{"formula": "extra H atom at an interstitial site near the amorphous Al2O3/amorphous InGaZnO4 interface", "case": "4.7 Å into the amorphous InGaZnO4 from interface 1, bonded to 1 O at charge +1, bonded to 1 In + 1 Zn at charge -1", "xc": "TASK", "remark": "one site in one model; one charge is only metastable; the glass itself may hold the carrier; includes a wider rearrangement of the stack; not converged with the cell's size; its depth differs with its charge; the same calculation in HSE06 missed its lab check", "transition level above valence band of amorphous InGaZnO4 (+1/-1) [eV]": 2.57}
{"formula": "an O vacancy with added NH near the interface of amorphous SiO2 on amorphous InGaZnO4", "case": "6.4 Å into the amorphous InGaZnO4 from interface 1", "xc": "TASK", "remark": "one site in one model; one charge is only metastable; the glass itself may hold the carrier; the same calculation in HSE06 missed its lab check", "transition level above valence band of amorphous InGaZnO4 (+1/0) [eV]": -0.01}